Calculated properties

Compound, Case, Method, Remark, Result
bare Cu(111), "reaction SiMe2(C2H4CF3)(NMe2) → C7H15F3NSi* + H* (by C-H scission; SiMe2(C2H4CF3)(NMe2) = (dimethylamino)dimethyl(3,3,3-trifluoropropyl)silane), 0.88 nm² cell", RPBE//r²SCAN+rVV10, r2SCAN+rVV10 missed its lab check on barriers; crowded by its periodic images, "E_TS − E_IS, with the adsorbed state as initial state (IS) 0.55 eV; E_TS − E(separated reactants) 1.55 eV"
bare Pt(111), "reaction Mo(PhEt)2 → C16H19Mo* + H* (by C-H scission; Mo(PhEt)2 = bis(ethylbenzene)molybdenum), 1.07 nm² cell", optB88-vdW//r²SCAN+rVV10, r2SCAN+rVV10 missed its lab check on barriers; crowded by its periodic images; the adsorbed molecule has a nearly broken bond, "E_TS − E_IS, with the adsorbed state as initial state (IS) 1.03 eV"
clean Ru(0001) surface, "reaction MoCl5 → MoCl4* + Cl* at a full inhibitor layer of 3-hexyne (bound by hexyne → C6H9* + ½ H2; 3.2 per nm²), 1.57 nm² cell", optB88-vdW//r²SCAN+rVV10, "not checked against measurements; an unconfirmed saddle; the adsorbed precursor is ionized, so this holds only at about one per cell", "E_TS − E_IS, with the adsorbed state as initial state (IS) 0.73 eV"
bare C54-TiSi2(001), "reaction HfI4 → HfI3* + I*, 1.57 nm² cell", optB88-vdW//r²SCAN+rVV10, r2SCAN+rVV10 missed its lab check on barriers; other bonds change too; the saddle may be that of another motion; the slab has a lower form, "E_TS − E_IS, with the adsorbed state as initial state (IS) 0.43 eV; E_TS − E(separated reactants) -4.10 eV"